DFT results

1. LuPdIn (P-62m), averaged over orientations, single crystal with fully diffuse surfaces: r2SCAN+SOC + a Boltzmann size-effect model (remark: not checked against measurements; its bulk resistivity comes from a calculation that missed its lab check) ρ_film (5 nm, 295 K) 69.6 micro-ohm cm, ρ_film (10 nm, 295 K) 58.1 micro-ohm cm, ρ_film (20 nm, 295 K) 52.3 micro-ohm cm, ρ_film (50 nm, 295 K) 49.1 micro-ohm cm
2. CaPd2P2 (#139), (111) top surface, current along [1-10], single crystal with fully diffuse surfaces: r2SCAN + a Boltzmann size-effect model (remark: not checked against measurements; its bulk resistivity comes from a calculation that missed its lab check) ρ_film (5 nm, 295 K) 47.8 micro-ohm cm, ρ_film (10 nm, 295 K) 39.3 micro-ohm cm, ρ_film (20 nm, 295 K) 34.9 micro-ohm cm
3. beta′-MgAg, averaged over orientations, single crystal with fully diffuse surfaces: r2SCAN+SOC + a Boltzmann size-effect model (remark: not checked against measurements; its bulk resistivity comes from a calculation that missed its lab check) ρ_film (5 nm, 295 K) 12.0 micro-ohm cm, ρ_film (10 nm, 295 K) 8.15 micro-ohm cm, ρ_film (20 nm, 295 K) 5.99 micro-ohm cm, ρ_film (50 nm, 295 K) 4.60 micro-ohm cm
4. Mg2Rh (#139), averaged over orientations, single crystal with fully diffuse surfaces: r2SCAN+SOC + a Boltzmann size-effect model (remark: not checked against measurements; its bulk resistivity comes from a calculation that missed its lab check) ρ_film (5 nm, 295 K) 18.2 micro-ohm cm, ρ_film (10 nm, 295 K) 12.6 micro-ohm cm, ρ_film (20 nm, 295 K) 9.51 micro-ohm cm, ρ_film (50 nm, 295 K) 7.50 micro-ohm cm
5. rock-salt tin arsenide, averaged over orientations, single crystal with fully diffuse surfaces: PBEsol + a Boltzmann size-effect model (remark: not checked against measurements; its bulk resistivity comes from a calculation that missed its lab check; the phonons aren't converged) ρ_film (5 nm, 295 K) 17.3 micro-ohm cm, ρ_film (10 nm, 295 K) 12.3 micro-ohm cm, ρ_film (20 nm, 295 K) 9.77 micro-ohm cm, ρ_film (50 nm, 295 K) 8.28 micro-ohm cm
6. hexagonal vanadium diboride, averaged over orientations, single crystal with fully diffuse surfaces: RPBE + a Boltzmann size-effect model (remark: not checked against measurements; its bulk resistivity comes from a calculation that missed its lab check) ρ_film (5 nm, 295 K) 15.7 micro-ohm cm, ρ_film (10 nm, 295 K) 12.2 micro-ohm cm, ρ_film (20 nm, 295 K) 10.4 micro-ohm cm, ρ_film (50 nm, 295 K) 9.32 micro-ohm cm
7. V3PN (Cmcm), (010) top surface, current in that plane and perpendicular to [100], single crystal with fully diffuse surfaces: r2SCAN + a Boltzmann size-effect model (remark: not checked against measurements; its bulk resistivity comes from a calculation that missed its lab check; the mean free path is too short for Boltzmann transport to be reliable) ρ_film (5 nm, 295 K) 58.3 micro-ohm cm, ρ_film (10 nm, 295 K) 54.8 micro-ohm cm, ρ_film (20 nm, 295 K) 53.2 micro-ohm cm
8. SrAg5 (#191), averaged over orientations, single crystal with fully diffuse surfaces: RPBE + a Boltzmann size-effect model (remark: not checked against measurements; its bulk resistivity comes from a calculation that missed its lab check) ρ_film (5 nm, 295 K) 22.3 micro-ohm cm, ρ_film (10 nm, 295 K) 16.0 micro-ohm cm, ρ_film (20 nm, 295 K) 12.6 micro-ohm cm, ρ_film (50 nm, 295 K) 10.5 micro-ohm cm
9. L10 PtCd, (110) top surface, current along [001], single crystal with fully diffuse surfaces: r2SCAN + a Boltzmann size-effect model (remark: not checked against measurements; its bulk resistivity comes from a calculation that missed its lab check) ρ_film (5 nm, 295 K) 8.42 micro-ohm cm, ρ_film (10 nm, 295 K) 6.03 micro-ohm cm, ρ_film (20 nm, 295 K) 4.55 micro-ohm cm
10. L21 Ni2ZrAl, (111) top surface, current in that plane and perpendicular to [10-1], single crystal with fully diffuse surfaces: RPBE + a Boltzmann size-effect model (remark: not checked against measurements; its bulk resistivity comes from a calculation that missed its lab check; the lattice has imaginary phonons at 295 K in one or more functionals) ρ_film (5 nm, 295 K) 73.0 micro-ohm cm, ρ_film (10 nm, 295 K) 65.6 micro-ohm cm, ρ_film (20 nm, 295 K) 62.3 micro-ohm cm
11. L12 Pt3Ag, averaged over orientations, single crystal with fully diffuse surfaces: r2SCAN + a Boltzmann size-effect model (remark: not checked against measurements; its bulk resistivity comes from a calculation that missed its lab check) ρ_film (5 nm, 295 K) 16.9 micro-ohm cm, ρ_film (10 nm, 295 K) 13.2 micro-ohm cm, ρ_film (20 nm, 295 K) 11.1 micro-ohm cm, ρ_film (50 nm, 295 K) 9.85 micro-ohm cm
12. beta-ZrSi (Cmcm), averaged over orientations, single crystal with fully diffuse surfaces: r2SCAN + a Boltzmann size-effect model (remark: not checked against measurements; its bulk resistivity comes from a calculation that missed its lab check) ρ_film (5 nm, 295 K) 35.2 micro-ohm cm, ρ_film (10 nm, 295 K) 24.8 micro-ohm cm, ρ_film (20 nm, 295 K) 19.0 micro-ohm cm, ρ_film (50 nm, 295 K) 15.3 micro-ohm cm
13. CaCu2Ge2 (#139), (110) top surface, current along [1-10], single crystal with fully diffuse surfaces: r2SCAN + a Boltzmann size-effect model (remark: not checked against measurements; its bulk resistivity comes from a calculation that missed its lab check) ρ_film (5 nm, 295 K) 25.3 micro-ohm cm, ρ_film (10 nm, 295 K) 18.6 micro-ohm cm, ρ_film (20 nm, 295 K) 15.0 micro-ohm cm
14. Pd5ZnP (#123), averaged over orientations, single crystal with fully diffuse surfaces: PBEsol + a Boltzmann size-effect model (remark: not checked against measurements; its bulk resistivity comes from a calculation that missed its lab check) ρ_film (5 nm, 295 K) 28.7 micro-ohm cm, ρ_film (10 nm, 295 K) 21.4 micro-ohm cm, ρ_film (20 nm, 295 K) 17.5 micro-ohm cm, ρ_film (50 nm, 295 K) 15.1 micro-ohm cm
15. Ti2AlC MAX phase, (0001) top surface, current along [11-20], single crystal with fully diffuse surfaces: r2SCAN + a Boltzmann size-effect model (remark: not checked against measurements; its bulk resistivity comes from a calculation that missed its lab check) ρ_film (5 nm, 295 K) 11.7 micro-ohm cm, ρ_film (10 nm, 295 K) 10.0 micro-ohm cm, ρ_film (20 nm, 295 K) 9.14 micro-ohm cm
16. V2B3 (#63), (011) top surface, current in that plane and perpendicular to [100], single crystal with fully diffuse surfaces: r2SCAN + a Boltzmann size-effect model (remark: not checked against measurements; its bulk resistivity comes from a calculation that missed its lab check) ρ_film (5 nm, 295 K) 30.0 micro-ohm cm, ρ_film (10 nm, 295 K) 23.2 micro-ohm cm, ρ_film (20 nm, 295 K) 19.7 micro-ohm cm
17. θ-CuGa2, (111) top surface, current in that plane and perpendicular to [1-10], single crystal with fully diffuse surfaces: r2SCAN + a Boltzmann size-effect model (remark: not checked against measurements; its bulk resistivity comes from a calculation that missed its lab check) ρ_film (5 nm, 295 K) 21.4 micro-ohm cm, ρ_film (10 nm, 295 K) 15.4 micro-ohm cm, ρ_film (20 nm, 295 K) 12.2 micro-ohm cm
18. nickel monosilicide (#59), (001) top surface, current in that plane and perpendicular to [100], single crystal with fully diffuse surfaces, with the a axis shorter than b: r2SCAN + a Boltzmann size-effect model (remark: not checked against measurements; its bulk resistivity comes from a calculation that missed its lab check) ρ_film (5 nm, 295 K) 23.3 micro-ohm cm, ρ_film (10 nm, 295 K) 17.6 micro-ohm cm, ρ_film (20 nm, 295 K) 14.3 micro-ohm cm
19. LaPd2Si2 (#139), averaged over orientations, single crystal with fully diffuse surfaces: PBEsol + a Boltzmann size-effect model (remark: not checked against measurements; its bulk resistivity comes from a calculation that missed its lab check) ρ_film (5 nm, 295 K) 35.1 micro-ohm cm, ρ_film (10 nm, 295 K) 28.4 micro-ohm cm, ρ_film (20 nm, 295 K) 24.8 micro-ohm cm, ρ_film (50 nm, 295 K) 22.7 micro-ohm cm
20. L21 Ni2TaAl, (111) top surface, current along [10-1], single crystal with fully diffuse surfaces: RPBE + a Boltzmann size-effect model (remark: not checked against measurements; its bulk resistivity comes from a calculation that missed its lab check; the lattice has imaginary phonons at 295 K in one or more functionals) ρ_film (5 nm, 295 K) 77.1 micro-ohm cm, ρ_film (10 nm, 295 K) 69.0 micro-ohm cm, ρ_film (20 nm, 295 K) 65.3 micro-ohm cm
21. Li2MgIn (#225), (111) top surface, current in that plane and perpendicular to [10-1], single crystal with fully diffuse surfaces: r2SCAN + a Boltzmann size-effect model (remark: not checked against measurements; its bulk resistivity comes from a calculation that missed its lab check) ρ_film (5 nm, 295 K) 21.8 micro-ohm cm, ρ_film (10 nm, 295 K) 15.4 micro-ohm cm, ρ_film (20 nm, 295 K) 11.9 micro-ohm cm
22. rock-salt YS (Fm-3m), averaged over orientations, single crystal with fully diffuse surfaces: r2SCAN + a Boltzmann size-effect model (remark: not checked against measurements; its bulk resistivity comes from a calculation that missed its lab check) ρ_film (5 nm, 295 K) 33.3 micro-ohm cm, ρ_film (10 nm, 295 K) 28.2 micro-ohm cm, ρ_film (20 nm, 295 K) 25.8 micro-ohm cm, ρ_film (50 nm, 295 K) 24.4 micro-ohm cm
23. CuAuSn (#139), (101) top surface, current in that plane and perpendicular to [010], single crystal with fully diffuse surfaces: r2SCAN + a Boltzmann size-effect model (remark: not checked against measurements; its bulk resistivity comes from a calculation that missed its lab check) ρ_film (5 nm, 295 K) 32.0 micro-ohm cm, ρ_film (10 nm, 295 K) 23.3 micro-ohm cm, ρ_film (20 nm, 295 K) 18.9 micro-ohm cm
24. Heusler Cu2HfAl (#225), (110) top surface, current along [1-10], single crystal with fully diffuse surfaces: r2SCAN + a Boltzmann size-effect model (remark: not checked against measurements; its bulk resistivity comes from a calculation that missed its lab check) ρ_film (5 nm, 295 K) 26.4 micro-ohm cm, ρ_film (10 nm, 295 K) 19.7 micro-ohm cm, ρ_film (20 nm, 295 K) 16.1 micro-ohm cm
25. Ca2Pd3Ge (#166), averaged over orientations, single crystal with fully diffuse surfaces: RPBE + a Boltzmann size-effect model (remark: not checked against measurements; its bulk resistivity comes from a calculation that missed its lab check) ρ_film (5 nm, 295 K) 38.4 micro-ohm cm, ρ_film (10 nm, 295 K) 27.7 micro-ohm cm, ρ_film (20 nm, 295 K) 21.9 micro-ohm cm, ρ_film (50 nm, 295 K) 18.2 micro-ohm cm
26. L11 PtCu, (10-10) top surface, current along [-12-10], single crystal with fully diffuse surfaces: r2SCAN + a Boltzmann size-effect model (remark: not checked against measurements; its bulk resistivity comes from a calculation that missed its lab check) ρ_film (5 nm, 295 K) 7.52 micro-ohm cm, ρ_film (10 nm, 295 K) 5.55 micro-ohm cm, ρ_film (20 nm, 295 K) 4.35 micro-ohm cm
27. nickeline (nickel arsenide), (11-20) top surface, current along [0001], single crystal with fully diffuse surfaces: r2SCAN + a Boltzmann size-effect model (remark: not checked against measurements; its bulk resistivity comes from a calculation that missed its lab check; the lattice has imaginary phonons at 295 K in one or more functionals) ρ_film (5 nm, 295 K) 23.2 micro-ohm cm, ρ_film (10 nm, 295 K) 18.4 micro-ohm cm, ρ_film (20 nm, 295 K) 15.9 micro-ohm cm
28. LuNi4B (P6/mmm), (0001) top surface, current along [11-20], single crystal with fully diffuse surfaces: r2SCAN + a Boltzmann size-effect model (remark: not checked against measurements; its bulk resistivity comes from a calculation that missed its lab check) ρ_film (5 nm, 295 K) 40.9 micro-ohm cm, ρ_film (10 nm, 295 K) 33.9 micro-ohm cm, ρ_film (20 nm, 295 K) 30.1 micro-ohm cm
29. W2CoB2 (#71), averaged over orientations, single crystal with fully diffuse surfaces: RPBE + a Boltzmann size-effect model (remark: not checked against measurements; its bulk resistivity comes from a calculation that missed its lab check) ρ_film (5 nm, 295 K) 31.6 micro-ohm cm, ρ_film (10 nm, 295 K) 25.7 micro-ohm cm, ρ_film (20 nm, 295 K) 22.7 micro-ohm cm, ρ_film (50 nm, 295 K) 21.1 micro-ohm cm
30. V3B4 (#71), (110) top surface, current along [1-10], single crystal with fully diffuse surfaces: r2SCAN + a Boltzmann size-effect model (remark: not checked against measurements; its bulk resistivity comes from a calculation that missed its lab check) ρ_film (5 nm, 295 K) 16.8 micro-ohm cm, ρ_film (10 nm, 295 K) 13.4 micro-ohm cm, ρ_film (20 nm, 295 K) 11.6 micro-ohm cm
31. B2 MgAu, (110) top surface, current along [001], single crystal with fully diffuse surfaces: r2SCAN + a Boltzmann size-effect model (remark: not checked against measurements; its bulk resistivity comes from a calculation that missed its lab check) ρ_film (5 nm, 295 K) 11.1 micro-ohm cm, ρ_film (10 nm, 295 K) 8.81 micro-ohm cm, ρ_film (20 nm, 295 K) 7.40 micro-ohm cm
32. ScNi (#221), averaged over orientations, single crystal with fully diffuse surfaces: RPBE + a Boltzmann size-effect model (remark: not checked against measurements; its bulk resistivity comes from a calculation that missed its lab check) ρ_film (5 nm, 295 K) 16.0 micro-ohm cm, ρ_film (10 nm, 295 K) 12.1 micro-ohm cm, ρ_film (20 nm, 295 K) 10.2 micro-ohm cm, ρ_film (50 nm, 295 K) 9.06 micro-ohm cm